When a sheet of WSeTe (-0.5% biaxial strain in its plane) is calculated with r2SCAN+rVV10 (remark: doubtful), the E_vac − E_CBM is 3.9 eV.